First-principles data

According to PBEsol, Li3Ga2AlS5O (space group Cm) (remark: doubtful) has a mh* (harmonic average over directions) of 0.529 m₀.

At the SCAN level, Al2NP (space group Pmn21) (remark: doubtful) shows a mh* (harmonic average over directions) of 0.413 m₀.

At the PBEsol level, TaVSb2O10 (space group Cm) shows a mh* (harmonic average over directions) of 2.079 m₀.

According to PBE, GaAl3B2N6 (space group Cm) has a mh* (harmonic average over directions) of 0.762 m₀, an arithmetic mean of the Voigt and Reuss shear moduli of 126.8 GPa, an aggregate Young's modulus Y (VRH) of 320.0 GPa, a polycrystalline Poisson's ratio ν (Hill average) of 0.261, an empirically estimated Vickers hardness of 19.15 GPa and a longitudinal sound speed in the polycrystalline material of 10.06 km/s.

According to LDA, TiWO5 (space group Pmn21) has a mh* (harmonic average over directions) of 2.312 m₀.

At the PBEsol level, Sc4AlInN6 (space group C2/m) shows a mh* (harmonic average over directions) of 0.493 m₀, an arithmetic mean of the Voigt and Reuss shear moduli of 142.4 GPa, an aggregate Young's modulus Y (VRH) of 348.7 GPa, a maximum zone-centre phonon frequency ω_max of the modelled cell of 639.9 1/cm, an energy of mixing ΔE_mix (reference states: Sc2AlN3 and Sc2InN3, both in space group Immm) of 7.761 meV/atom and a polycrystalline Poisson's ratio ν (Hill average) of 0.224.

At the PBEsol level, InAlS3 (space group R3c) shows a mh* (harmonic average over directions) of 0.650 m₀, an arithmetic mean of the Voigt and Reuss shear moduli of 39.61 GPa, an aggregate Young's modulus Y (VRH) of 103.5 GPa, a second-order elastic constant C11 of 155.0 GPa and a second-order elastic constant C12 of 73.15 GPa.

According to PBE+D3(BJ), HfSSe (space group P21/m) has a mh* (harmonic average over directions) of 0.368 m₀.

At the PBE+D3(BJ) level, Al6Ga2Te2Se3S3 (space group P3m1) shows a mh* (harmonic average over directions) of 0.318 m₀ and an energy of mixing ΔE_mix (reference states: Ga8Te2Se3S3 and Al8Te2Se3S3, both in space group P3m1) of 6.689 meV/atom.

According to PBE, Sn3GeSi2N8 (space group Pm) (remark: doubtful) has a mh* (harmonic average over directions) of 7.090 m₀.

According to r2SCAN+D3(BJ), ZnTiO3 (space group C2/m) has a mh* (harmonic average over directions) of 0.866 m₀.

According to PW91, Hf2PtNiSn2 (space group R3m) has a mh* (harmonic average over directions) of 0.555 m₀.

At the PBE+U level, CaZrO3 (space group Imma) shows a mh* (harmonic average over directions) of 1.020 m₀.

According to r2SCAN+D3(BJ), a sheet of HfZr2Se6 (space group R-3) (4 layers) has a mh* (harmonic average over directions) of 0.209 m₀.

At the LDA level, a 2D sheet of 4H-SnS2 (3-layer) shows a mh* (harmonic average over directions) of 1.744 m₀.

According to PW91, a sheet of PbHgTe2 (space group R3m) (1 layer) has a mh* (harmonic average over directions) of 0.104 m₀.

According to revPBE, a 2D sheet of Hf3ZrS8 (space group P-3m1) (2-layer) has a mh* (harmonic average over directions) of 0.265 m₀.

According to r2SCAN, Li2NbBiO6 (space group R-3) has a mh* (harmonic average over directions) of 2.005 m₀, an arithmetic mean of the Voigt and Reuss shear moduli of 84.52 GPa, an aggregate Young's modulus Y (VRH) of 210.0 GPa, a second-order elastic constant C11 of 243.4 GPa and a second-order elastic constant C12 of 57.52 GPa.

At the r2SCAN+D3(BJ)-ATM level, Ti2GeSiO8 (space group C2) shows a mh* (harmonic average over directions) of 2.105 m₀.

According to PBE+D3(BJ), a 2D sheet of InGaSe2 (space group P3m1) (4-layer) has a mh* (harmonic average over directions) of 1.386 m₀.

According to PBEsol, AlInGa2O6 (space group Cm) (remark: doubtful) has a mh* (harmonic average over directions) of 0.744 m₀.

According to rev-vdW-DF2, α-MoTe2 has a mh* (harmonic average over directions) of 1.512 m₀.

According to SCAN, BaSrZrTiO6 (space group Pmmm) has a mh* (harmonic average over directions) of 1.289 m₀.

At the AM05 level, LaSc2GaO6 (space group R3) shows a mh* (harmonic average over directions) of 1.764 m₀.